Q: What does HSE give for HgGe₂SnSe₄ in Cmmm (remark: doubtful: it includes the strain energy of another functional's geometry)?
A: The E_f is -0.2 eV atom⁻¹.

Task: estimate the r²SCAN result for Pt₃LaB in P4mm.
Answer: E_f -1.0 eV atom⁻¹

Q: What does PET-OMat-S (machine-learned potential) give for Ti4NiAg in P4/mmm?
A: The E_f is -0.2 eV atom⁻¹.

Q: What does SOGGA give for Be₃HgS₃Te in R3m?
A: The E_f is -0.6 eV atom⁻¹.

Task: estimate the r²SCAN result for Ga₃As₂Sb in Immm.
Answer: E_f 0.0 eV atom⁻¹

Task: estimate the GGA-PBEsol result for Cd3MnTe4 in R3m.
Answer: E_f -0.3 eV atom⁻¹

Task: estimate the PET-OMAD-S (machine-learned potential) result for Li₂Au in Pnma.
Answer: E_f -0.4 eV atom⁻¹

Q: What does HSE give for ZnNi₂AgSc₄ in R-3m?
A: The E_f is -0.4 eV atom⁻¹.

Q: What does optPBE-vdW give for NbTi₂ScO₇ in Cmcm (remark: doubtful: it includes the strain energy of another functional's geometry)?
A: The E_f is -3.0 eV atom⁻¹.

Q: What does r²SCAN+rVV10 give for Sn₂RhNiLa in P4/nmm (remark: doubtful: it includes the strain energy of another functional's geometry)?
A: The E_f is -0.7 eV atom⁻¹.

Task: estimate the GGA-PBEsol result for NbSrPSe₂ in P4/mmm.
Answer: E_f -0.9 eV atom⁻¹

Q: What does GGA-PBEsol give for Sc₂Bi₂BaO₇ in R32?
A: The E_f is -2.4 eV atom⁻¹.

Task: estimate the PET-OMAD-S (machine-learned potential) result for Hg₂CdZn₂Se₂Te₃ in P1 (ordered P1 structure with 54% unlike-atom pairs).
Answer: E_f -0.3 eV atom⁻¹

Q: What does RPA@r²SCAN give for BaTlO3 in Pm-3m?
A: The E_f is -1.4 eV atom⁻¹.

Task: estimate the PET-MAD-S 1.6+D3(BJ) (machine-learned potential) result for C₄Br₄S₃ in P-1.
Answer: E_f 0.1 eV atom⁻¹

Q: What does mBEEF give for C₈H₂₄N₆NiO₄ in P-1 (remark: doubtful: it includes the strain energy of another functional's geometry)?
A: The E_f is -0.3 eV atom⁻¹.